DFT results

MACE-MPA-0 (machine-learned potential) run on ZnCd4SSeTe3 (space group Cm) finished: bulk modulus B = 39 GPa
r2SCAN+rVV10 run on Ag2 Al2 Mg1 (space group C2/m, no. 12) finished: mean density of states in a window of roughly ±0.2 eV centred on EF = 0.244 states/eV per atom
LDA run on zincblende GaSb (space group F-43m, no. 216), (111)-plane biaxial strain: +2.4% finished: strain energy Es = 11.53 meV per atom, average in-plane stress (tensile positive) = 2.654 GPa
r2SCANh run on In2SnTeO8 (space group Cmmm) finished: computed lowest direct bandgap = 2.382 eV